Computed values

r2SCAN+rVV10 predicts that an O atom (in C6H15O3Si; bonded to C and Si; one of 2 alike) of the adsorbed product of the step O-H* + Si(OEt)4 → O-Si(OEt)3* + EtOH on OH-terminated amorphous SiO₂ (4.1 OH nm⁻²) (coverage 0.69 per nm²) (remark: one small patch, and a learned potential made the glass; the surface is metastable, as it has a lower form; the product may have lower forms) has an O–C bond length of 1.44 Å, an O–Si bond length of 1.62 Å and a height above the topmost non-hydrogen atom of the adsorbate-free surface of 1.5 Å.